First-principles data

Within r2SCAN+rVV10, the reaction C2H2(g) → C2H2* (addition to dangling bonds; one C atom bonds to each site) at the two atoms of one dimer (bare Si and bare Si) on otherwise H-covered 3C-SiC(001)-2×1 (surface cell area 1.52 nm²) (remark: one of the step's bonds has already formed) is found to have a zero-point correction to E_ads before reaction of 0.06 eV. The etch step F2(g) → F (on a further Si and a further Si) + F (on a further Si), with the surface's Si-Si parted (the first reaction of F2 near the Ge-Si back bond of (*Si)GeF3; once the site has reacted with 2 F2; Ge in place of the reacting Si atom) on Si(100)(2×1)-F, one F atop each dimer atom (surface unit cell of 1.18 nm²) was studied in r2SCAN+rVV10, where its ΔZPE of adsorption before reaction equals 0.02 eV and its zero-point vibrational energy correction to the reaction energy, separated reactants to product equals 0.06 eV. Within r2SCAN+rVV10, the reaction BH3(g) → BH2* + H* (dissociative adsorption; BH2 goes to the Ge atom and H to the Si atom) at neighbouring atoms of two dimers in one row (bare Si and bare Ge) on 2×1 reconstruction of the clean Si(001) surface (surface cell area 2.36 nm²) is found to have a zero-point correction to E_ads before reaction of 0.10 eV and a zero-point vibrational energy (ZPVE) correction to the reaction energy of the product relative to the separated reactants of 0.07 eV. The reaction O-H* + Hf(MeCp)2Me(OMe) → O-Hf(MeCp)Me(OMe)* + MeCpH (first ligand exchange) on hydroxylated monoclinic-phase HfO2 (-111), OH site density 2.3 per nm² terminal plus 2.3 per nm² bridging (surface cell area 1.31 nm²) was studied in r2SCAN+rVV10, where its zero-point correction to E_ads before reaction equals -0.05 eV and its ZPE(separated products) − ZPE(separated reactants) equals -0.05 eV.